With r2SCAN+rVV10, we obtain for germanium selenide (GeSe) (R-3m) a CBM effective mass of 0.29 m_0. Calculations on MoO$_{6}$SeSr (P-1) with r2SCAN meta-GGA yield a CBM effective mass of 2.40 m_0. Calculations on CaCdHP (P6$_{3}$mc) with r2SCAN meta-GGA yield a CBM effective mass of 0.49 m_0. Calculations on LiBeN (P21/c) with r2SCAN meta-GGA yield a CBM effective mass of 0.58 m_0. Calculations on InKO$_{8}$Se$_{2}$ (R-3) with r2SCAN meta-GGA yield a CBM effective mass of 0.56 m_0. With r2SCAN+rVV10, we obtain for C24H36N2O6S2 (P-1) a CBM effective mass of 46.00 m_0. With r2SCAN meta-GGA, we obtain for Rb3Na(CO3)2 (P-3m1) a CBM effective mass of 0.58 m_0. Calculations on C$_{16}$H$_{8}$F$_{2}$N$_{2}$O$_{2}$ (P2$_{1}$/c) with r2SCAN+rVV10 yield a CBM effective mass of 6.50 m_0. With r2SCAN+rVV10, we obtain for C$_{7}$H$_{5}$ClN$_{4}$ (P-1) a CBM effective mass of 6.40 m_0. With r2SCAN+rVV10, we obtain for C$_{9}$H$_{11}$NO$_{5}$S (P2$_{1}$) a CBM effective mass of 6.20 m_0. Calculations on CaCd(OH)2Cl2 (P3m1) with r2SCAN+rVV10 yield a CBM effective mass of 0.49 m_0. With r2SCAN meta-GGA, we obtain for NbO$_{9}$RbTi$_{3}$ (Pmn2$_{1}$) a CBM effective mass of 2.00 m_0. Calculations on Cl$_{2}$Cs$_{2}$H$_{2}$Sr (I4/mmm) with r2SCAN+rVV10 yield a CBM effective mass of 1.30 m_0. Calculations on K$_{2}$PuS$_{4}$Sb (P2/m) with r2SCAN+rVV10 yield a CBM effective mass of 9.60 m_0. Calculations on Ba$_{2}$CaS$_{4}$Sn (P2/m) with r2SCAN+rVV10 yield a CBM effective mass of 0.49 m_0. Calculations on Cs$_{3}$Cu$_{2}$P$_{2}$Rb (Pm) with r2SCAN+rVV10 yield a CBM effective mass of 0.40 m_0. Calculations on CdCsPrTe$_{3}$ (Cmcm) with r2SCAN+rVV10 yield a CBM effective mass of 0.59 m_0. With r2SCAN meta-GGA, we obtain for NPSr$_{2}$Zn (P2$_{1}$/m) a CBM effective mass of 0.84 m_0. Calculations on FeSi$_{64}$ (P-43m) with r2SCAN meta-GGA yield a CBM effective mass of 0.37 m_0. With r2SCAN+rVV10, we obtain for C16H10BrNO2 (P-1) a CBM effective mass of 5.50 m_0. With r2SCAN+rVV10, we obtain for Sr5Bi3F (I4/mcm) a CBM effective mass of 0.14 m_0. Calculations on K$_{4}$O$_{4}$Pt (C2/m) with r2SCAN meta-GGA yield a CBM effective mass of 34.00 m_0. With r2SCAN meta-GGA, we obtain for zinc germanium phosphide (ZnGeP$_{2}$) (P-4m2) a CBM effective mass of 0.18 m_0. With r2SCAN+rVV10, we obtain for C$_{19}$H$_{19}$NS (P2$_{1}$) a CBM effective mass of 6.10 m_0. Calculations on LiMg4Os2H13 (P63/mmc) with r2SCAN meta-GGA yield a CBM effective mass of 0.93 m_0. Calculations on BiCaCuS$_{3}$ (P2$_{1}$/m) with r2SCAN meta-GGA yield a CBM effective mass of 0.67 m_0. With r2SCAN+rVV10, we obtain for C$_{6}$H$_{2}$O$_{2}$Cl$_{4}$·3H$_{2}$O (P-1) a CBM effective mass of 1.10 m_0. Calculations on TlBa2Cr2F11 (I4/mmm) with r2SCAN+U yield a CBM effective mass of 9.10 m_0. Calculations on CsGdO$_{8}$Se$_{2}$ (P-3) with r2SCAN meta-GGA yield a CBM effective mass of 2.20 m_0. With r2SCAN+U+rVV10, we obtain for Cl$_{6}$KMnRh (P312) a CBM effective mass of 6.30 m_0. Calculations on F$_{6}$InMoPb (P-31c) with r2SCAN+U yield a CBM effective mass of 1.10 m_0. With r2SCAN meta-GGA, we obtain for EuFNaNbO$_{6}$Ti (Imma) a CBM effective mass of 6.60 m_0.